DFT results

At the r2SCAN ΔSCF on r2SCAN+rVV10 geometries level, an O atom (bonded to C and Al, and to Hf of the surface) of intact adsorbed AlMe2(OiPr) on F-terminated m-HfO2(-111) (18.3 F nm⁻²) (coverage 0.76 × 10¹⁴ cm⁻²) (remark: not checked against measurements; the surface is metastable, as it has a lower form; a bond of the surface opens) shows an O 1s core-level shift with respect to O bound to C and Al in gaseous dimethylaluminum isopropoxide of 2.45 eV, an initial-state part of the O 1s shift (relative to O bonded to C and Al in gaseous AlMe2(OiPr)) of 3.70 eV and a final-state (screening) part of the O 1s shift (relative to O bonded to C and Al in gaseous AlMe2(OiPr)) of -1.25 eV.

At the r2SCAN ΔSCF level, an O atom (neighbours Zn at 1.97 Å (which has 4 O), In at 2.05 Å (4 O), In at 2.17 Å (6 O), Zn at 2.44 Å (5 O); 2.22 Å from the defect) at an O vacancy (charge +2; the missing O was bonded to 2 In, 1 Ga and 1 Zn; nearest metals Zn at 2.0 Å, Ga at 2.5 Å, In at 2.6 Å, In at 2.7 Å and Ga at 2.8 Å) in amorphous In-Ga-Zn-O (In:Ga:Zn = 2:1:2) (remark: not checked against measurements; a learned potential made the glass; without the cell's charged background, about 0.2 eV higher per unit of positive charge) shows an O 1s binding energy relative to the average for oxygen in the defect-free film of -0.02 eV.

According to HSE06 ΔSCF, an O atom (bonded to 1 Fe at 1.81 Å, 1 Al at 1.88 Å and 1 Ga at 2.08 Å; bonded to the added Fe; 0.7 Å into the amorphous InGaZnO4 from the interface) at Fe on Ga's site with added H (charge +1; spin moment 5 μB; 1.6 Å into the amorphous InGaZnO4 from the interface) in a stack of amorphous InGaZnO4 with an amorphous Al2O3 overlayer (remark: atoms' shifts narrowly missed their lab check; one small model of the interface; the mean of any spin-split line) has an O 1s XPS peak shift toward higher binding energy from the average position inside the amorphous InGaZnO4 before the defect is introduced of -0.18 eV.

According to r2SCAN ΔSCF on r2SCAN+rVV10 geometries, an O atom (in a molecule with no bond to the surface; bonded to C; accepting an H bond from O) of intact adsorbed CF3COOH on OH/H-terminated Si(100)-(2×1) (one of each per dimer, all OH on the same side of the dimer row) (coverage 0.85 × 10¹⁴ cm⁻²) (remark: not checked against measurements; the surface is metastable, as it has a lower form; at best metastable, as a reacted form is lower; less sure, as electrons probably drifted into a level that the hole pulls down) has a chemical shift ΔEb of the oxygen 1s binding energy relative to oxygen bonded to carbon in CF3COOH vapour of -2.05 eV and a final-state contribution to the O 1s core-level shift relative to O bonded to C in gas-phase CF3COOH of -1.74 eV.